Simulation summary

crystal	space group	method	energy offset between the first and second valence bands [eV]
K3Pr2HoTe6	C2/m	r2SCAN+rVV10	0.00